Computed values

An inhibitor layer of aniline (bound by aniline + F* → C6H6N* + HF) on amorphous SiO2 with 4.1 F per nm² (1.45 nm² cell) was studied in rev-vdW-DF2//r²SCAN+rVV10 (remark: r2SCAN+rVV10 missed its lab check on layers' densities and losses; one patch of a glass that a learned potential made; the slab has a lower form; this layer may not form), where its reaction energy per added molecule (from 0 to 0.7 per nm²) equals 0.58 eV, its reaction energy per added molecule (from 0.7 to 1.4 per nm²) equals 0.31 eV, its reaction energy per added molecule (from 1.4 to 2.1 per nm²) equals 0.49 eV and its reaction energy per added molecule (from 2.1 to 2.8 per nm²) equals 0.53 eV.